DFT results

compound	case	functional	lowest optical phonon frequency at Γ (imaginary shown as negative) [cm⁻¹]
t-Se	+4.5% shear strain between [1-100] and [0001]	PBE+D3(BJ)	123.3